First-principles data

Al0.7P0.3O1.8/GaN by DFT (r2SCAN) (remark: a learned potential made the glass) → gate dielectric density 2.42 g/cm3, ion-clamped dielectric constant of the insulator 2.25
Al0.9Zn0.1O1.45/GaN by DFT (r2SCAN) (remark: a learned potential made the glass) → gate dielectric density 2.90 g/cm3, ion-clamped dielectric constant of the insulator 2.59
Al0.9Ho0.1O1.29N0.14/GaN by DFT (r2SCAN) (remark: a learned potential made the glass) → gate dielectric density 3.65 g/cm3, ion-clamped dielectric constant of the insulator 2.95
Y0.7Ti0.3O1.2N0.3/GaN by DFT (r2SCAN) (remark: a learned potential made the glass) → gate dielectric density 4.62 g/cm3, ion-clamped dielectric constant of the insulator 4.54
Ta0.6Zr0.4O2.3/GaN by DFT (r2SCAN) (remark: a learned potential made the glass) → gate dielectric density 6.41 g/cm3, ion-clamped dielectric constant of the insulator 4.08
amorphous Mg0.7Zr0.3O1.3 on GaN by DFT (r2SCAN) (remark: a learned potential made the glass) → gate dielectric density 3.92 g/cm3, ion-clamped dielectric constant of the insulator 3.46
B0.9La0.1O1.5/GaN by DFT (r2SCAN) (remark: a learned potential made the glass) → gate dielectric density 2.35 g/cm3, ion-clamped dielectric constant of the insulator 2.28
Zr0.6Al0.4O1.54N0.17/GaN by DFT (r2SCAN) (remark: a learned potential made the glass) → gate dielectric density 4.39 g/cm3, ion-clamped dielectric constant of the insulator 3.94
Ga2O3/4H-SiC by DFT (r2SCAN) (remark: a learned potential made the glass) → gate dielectric density 4.99 g/cm3, ion-clamped dielectric constant of the insulator 3.40
amorphous Al0.9Ge0.1O1.55 on GaN by DFT (r2SCAN) (remark: a learned potential made the glass) → gate dielectric density 3.07 g/cm3, ion-clamped dielectric constant of the insulator 2.67
Ti0.7Nb0.3O2.15/4H-SiC by DFT (r2SCAN) (remark: a learned potential made the glass) → gate dielectric density 3.27 g/cm3, ion-clamped dielectric constant of the insulator 4.10
HfxTi1−xO2 (x = 0.8)/4H-SiC by DFT (r2SCAN) (remark: a learned potential made the glass) → gate dielectric density 7.80 g/cm3, ion-clamped dielectric constant of the insulator 4.19
La0.8Ti0.2O1.6/GaN by DFT (r2SCAN) (remark: a learned potential made the glass) → gate dielectric density 5.74 g/cm3, ion-clamped dielectric constant of the insulator 4.23
amorphous Ti0.8Ga0.2O1.9 on GaN by DFT (r2SCAN) (remark: a learned potential made the glass) → gate dielectric density 3.48 g/cm3, ion-clamped dielectric constant of the insulator 4.27
amorphous Al0.6Si0.4O1.03N0.44 on GaN by DFT (r2SCAN) (remark: a learned potential made the glass) → gate dielectric density 2.58 g/cm3, ion-clamped dielectric constant of the insulator 2.73